Calculated properties

When the etch step (*Si)2(*SiF)SiF + F2(g) → (*Si)(*SiF)SiF2 + *SiF (F2 breaking the Si-Si back bond) on Si(100) 2×1 with both atoms of every dimer bearing one F (surface area of 1.18 nm² per cell) is calculated with r2SCAN+rVV10, the length of the new Si-F bond in the product (shorter of two) is 1.58 Å and the length of the new Si-F bond in the product (longer of two) is 1.63 Å.

We ran r2SCAN+rVV10 on the etch step (*O)3Si(OH) + HF(g) + HF(g) → (*O)2SiF(OH) + *OH + HF(g) (HF breaking the Si-O back bond, with a second HF as the proton's relay) on amorphous SiO₂ with an OH coverage of 4.1 nm⁻² (one Si at the site coordinated before the step to O at 1.60, 1.63, 1.64 and 1.64 Å, 1.45 nm² simulation cell) (remark: one patch of a glass that a learned potential made; one site of one small amorphous model; the surface is metastable, as it has a lower form) and found that its d(Si–F) of the new bond in the product is 1.60 Å and its d(O–H) of the new bond in the product is 0.96 Å.